B3LYP-D4/C-PCM gives Hf-N scission by HCl at an oxidized Hf nitride surface (aqueous, cluster model Hf(OH)3-NH2) (extra explicit H2O: 3, etchant: 1 mol/L, preassociated, pathway: metal binds incoming ligand first) (remark: this method missed its lab check; the metal has fewer neighbors than in many solids, so may react far more easily than its film; the metal may hold too few waters; ωB97M-V's barriers on metals are below measured ones) a Gibbs energy rise at 25 °C (between the two points that set ωB97M-V's barrier) of 55.2 kJ/mol. B3LYP-D4/C-PCM predicts that the aqueous cleavage of the Si-Si bond of Si(OH)2F-SiH3 (a cluster model of silicon) by F⁻ (3 further explicit waters, etchant at 1 mol/L, associative path) (remark: this method missed its lab check) has a Gibbs energy rise at 25 °C (between the two points that set ωB97M-V's barrier) of 63.0 kJ/mol. B3LYP-D4/C-PCM gives hydrolytic cleavage of the germanium–sulfur bond of the GeS2 model compound GeH2(OH)-SGeH3 by H2O in an aqueous medium (+3 explicit H2O, pure H2O, associative) (remark: this method missed its lab check; rough, as its top isn't a saddle) a Gibbs energy rise at 25 °C (between the two points that set ωB97M-V's barrier) of 98.9 kJ/mol. B3LYP-D4/C-PCM gives the aqueous cleavage of the Ge-F bond of [GeF5-F]²⁻ by water (3 further explicit waters, in pure water, dissociative path) (remark: this method missed its lab check; continuum solvation is poor at so high a charge) a Gibbs energy rise at 25 °C (between the two points that set ωB97M-V's barrier) of 93.5 kJ/mol.